Simulation summary

Compound & Space group & System & Theory & Remark & Result \\
\hline
Ni & Fm-3m & free-standing 1.21 nm thick (100) film, 7 atomic layers, 300 K, current along [011] & r2SCAN on rescaled PBEsol geometries & not checked against measurements & Sharvin conductance per unit width with E$_{F}$ shifted by -0.2 eV 22.2 G₀/nm; Sharvin conductance per unit width with E$_{F}$ shifted by -0.1 eV 23.4 G₀/nm; Sharvin conductance per unit width with E$_{F}$ shifted by +0.1 eV 25.8 G₀/nm; Sharvin conductance per unit width with E$_{F}$ shifted by +0.2 eV 23.9 G₀/nm \\
ZrSi$_{2}$ & #63 & suspended (110)-oriented film, 0.84 nm in thickness,, 14 atomic planes, both surfaces truncated at the Si plane 0.37 Å above the next Si plane, current in the [001] direction at 300 K & PBEsol on rescaled r2SCAN geometries & not checked against measurements & ballistic conductance per unit width 4.14 G₀/nm; ballistic conductance per unit cross-sectional area 0.387 ×10¹⁵ S/m²; specific ballistic conductance (G/A) divided by its bulk value 1.02; ratio of electrical conductivity to that of the bulk for a common constant relaxation time 0.578 \\
Mo & #229 & suspended (111)-oriented film, 1.18 nm in thickness,, 13 layers of atoms, upper face decorated with ordered fluorine adatoms (5.8 nm⁻²), J ∥ [1$\bar{2}$1], T = 300 K & RPBE on rescaled r2SCAN geometries & not checked against measurements & Sharvin conductance per unit width with E$_{F}$ shifted by -0.2 eV 6.76 G₀/nm; Sharvin conductance per unit width with E$_{F}$ shifted by -0.1 eV 7.12 G₀/nm; Sharvin conductance per unit width with E$_{F}$ shifted by +0.1 eV 6.90 G₀/nm; Sharvin conductance per unit width with E$_{F}$ shifted by +0.2 eV 5.08 G₀/nm \\
NbSi2 & P6222 & free-standing 0.79 nm thick (10-10) film, 11 atomic layers, both faces Si-terminated and cut 0.66 Å above the next Si layer, 300 K, current along [0001] & PBEsol + non-self-consistent spin-orbit coupling on rescaled r2SCAN geometries & not checked against measurements & ballistic conductance per unit width 3.92 G₀/nm; ballistic conductance per unit cross-sectional area 0.388 ×10¹⁵ S/m²; specific ballistic conductance (G/A) divided by its bulk value 1.11; ratio of electrical conductivity to that of the bulk for a common constant relaxation time 0.510 \\
HfSi$_{2}$ & #63 & suspended (001)-oriented film, 1.09 nm in thickness,, at 300 K, for charge transport in the [100] direction in a slab of 6 atomic planes & PBEsol + non-self-consistent spin-orbit coupling on rescaled r2SCAN geometries & not checked against measurements & Sharvin conductance per unit width with E$_{F}$ shifted by -0.2 eV 6.16 G₀/nm; Sharvin conductance per unit width with E$_{F}$ shifted by -0.1 eV 5.68 G₀/nm; Sharvin conductance per unit width with E$_{F}$ shifted by +0.1 eV 5.19 G₀/nm; Sharvin conductance per unit width with E$_{F}$ shifted by +0.2 eV 4.49 G₀/nm \\
Al$_{2}$Sc & #227 & suspended (111)-oriented film, 1.96 nm in thickness,, 17-atomic-layer slab, both surfaces Al-terminated, unrelaxed spacing of 1.64 Å to the subsurface Sc layer, T = 300 K, transport along [10$\bar{1}$] & PBEsol on rescaled r2SCAN geometries & not checked against measurements & Sharvin conductance per unit width with E$_{F}$ shifted by -0.2 eV 13.6 G₀/nm; Sharvin conductance per unit width with E$_{F}$ shifted by -0.1 eV 12.3 G₀/nm; Sharvin conductance per unit width with E$_{F}$ shifted by +0.1 eV 9.26 G₀/nm; Sharvin conductance per unit width with E$_{F}$ shifted by +0.2 eV 8.78 G₀/nm \\
AuAl$_{2}$ & #225 & suspended (110)-oriented film, 1.7 nm in thickness,, at 300 K, for charge transport in the [1$\bar{1}$0] direction in a slab of 8 atomic planes & PBEsol on rescaled r2SCAN geometries & not checked against measurements & ballistic conductance per unit width 15.2 G₀/nm; ballistic conductance per unit cross-sectional area 0.692 ×10¹⁵ S/m²; specific ballistic conductance (G/A) divided by its bulk value 0.965; ratio of electrical conductivity to that of the bulk for a common constant relaxation time 0.805 \\
Nb$_{3}$Al & #223 & suspended (100)-oriented film, 1.24 nm in thickness,, 9-layer slab, Al/Nb-terminated on both sides, transport along the lower-conductivity in-plane <100> direction at 300 K & RPBE on rescaled r2SCAN geometries & not checked against measurements; functionals differ widely on its moments & Sharvin conductance per unit width with E$_{F}$ shifted by -0.2 eV 8.47 G₀/nm; Sharvin conductance per unit width with E$_{F}$ shifted by -0.1 eV 9.05 G₀/nm; Sharvin conductance per unit width with E$_{F}$ shifted by +0.1 eV 7.76 G₀/nm; Sharvin conductance per unit width with E$_{F}$ shifted by +0.2 eV 8.49 G₀/nm \\
Re & #194 & suspended (0001)-oriented film, 1.12 nm in thickness,, at 300 K, for charge transport in the [1$\bar{1}$00] direction in a slab of 5 atomic planes & PBEsol on rescaled r2SCAN geometries & not checked against measurements & ballistic conductance per unit width 18.9 G₀/nm; ballistic conductance per unit cross-sectional area 1.31 ×10¹⁵ S/m²; specific ballistic conductance (G/A) divided by its bulk value 1.14; ratio of electrical conductivity to that of the bulk for a common constant relaxation time 1.29 \\
Ta$_{2}$Si & #140 & suspended (101)-oriented film, 1.17 nm in thickness,, 18-atomic-layer slab, both surfaces Ta-terminated, unrelaxed spacing of 0.34 Å to the subsurface Si layer, T = 300 K, transport along [1$\bar{1}$$\bar{1}$] & r²SCAN & not checked against measurements & Sharvin conductance per unit width with E$_{F}$ shifted by -0.2 eV 4.52 G₀/nm; Sharvin conductance per unit width with E$_{F}$ shifted by -0.1 eV 4.30 G₀/nm; Sharvin conductance per unit width with E$_{F}$ shifted by +0.1 eV 4.12 G₀/nm; Sharvin conductance per unit width with E$_{F}$ shifted by +0.2 eV 4.38 G₀/nm \\
TaC & #225 & suspended (111)-oriented film, 0.39 nm in thickness,, 3 atomic planes, both outermost planes Ta, [10$\bar{1}$] transport at 300 K & PBEsol + non-self-consistent spin-orbit coupling on rescaled r2SCAN geometries & not checked against measurements & ballistic conductance per unit width 4.68 G₀/nm; ballistic conductance per unit cross-sectional area 0.943 ×10¹⁵ S/m²; specific ballistic conductance (G/A) divided by its bulk value 0.873; ratio of electrical conductivity to that of the bulk for a common constant relaxation time 0.309 \\
NbAs & #109 & suspended (100)-oriented film, 0.69 nm in thickness,, 4 layers of atoms, upper face decorated with ordered nitrogen adatoms (2.4 nm⁻²), J ∥ [001], T = 300 K & RPBE on rescaled r2SCAN geometries & not checked against measurements; functionals differ widely on its moments & ballistic conductance per unit width 0.810 G₀/nm; ballistic conductance per unit cross-sectional area 0.0898 ×10¹⁵ S/m²; specific ballistic conductance (G/A) divided by its bulk value 4.05; ratio of electrical conductivity to that of the bulk for a common constant relaxation time 1.16; majority-spin ballistic conductance fraction G$_{maj}$/(G$_{maj}$ + G$_{min}$) 56 %; G$_{bal}$/G$_{bal}$,clean along the same crystal direction 0.377 \\
Os$_{2}$Al$_{3}$ & #139 & suspended (101)-oriented film, 1.88 nm in thickness,, 31 atomic planes, both surfaces truncated at the Al plane 0.59 Å above the next Al plane, current in the [010] direction at 300 K & r²SCAN & not checked against measurements; magnetic here, unlike the bulk, perhaps spuriously; functionals differ widely on its moments & ballistic conductance per unit width 10.3 G₀/nm; ballistic conductance per unit cross-sectional area 0.423 ×10¹⁵ S/m²; specific ballistic conductance (G/A) divided by its bulk value 0.792; ratio of electrical conductivity to that of the bulk for a common constant relaxation time 0.601; majority-spin ballistic conductance fraction G$_{maj}$/(G$_{maj}$ + G$_{min}$) 53 % \\
CoSi & #198 & suspended (110)-oriented film, 0.62 nm in thickness,, N = 12 layers, Si-terminated both sides, cleaved 0.58 Å above the next mixed Co/Si layer, Cl coverage 3.7 atoms/nm² (ordered, top face only), T = 300 K, current ∥ [001] & r²SCAN & not checked against measurements; magnetic here, unlike the bulk, perhaps spuriously; functionals differ widely on its moments; very sensitive to the Fermi level & Sharvin conductance per unit width with E$_{F}$ shifted by -0.2 eV 1.85 G₀/nm; Sharvin conductance per unit width with E$_{F}$ shifted by -0.1 eV 1.59 G₀/nm; Sharvin conductance per unit width with E$_{F}$ shifted by +0.1 eV 0.964 G₀/nm; Sharvin conductance per unit width with E$_{F}$ shifted by +0.2 eV 1.82 G₀/nm \\
Ta2N & P-3m1 & free-standing 1.17 nm thick (01-11) film, 15 atomic layers, both faces Ta-terminated and cut 0.18 Å above the next N layer, 300 K, current along [2-1-10] & PBEsol on rescaled r2SCAN geometries & not checked against measurements & ballistic conductance per unit width 9.94 G₀/nm; ballistic conductance per unit cross-sectional area 0.661 ×10¹⁵ S/m²; specific ballistic conductance (G/A) divided by its bulk value 0.956; ratio of electrical conductivity to that of the bulk for a common constant relaxation time 0.661 \\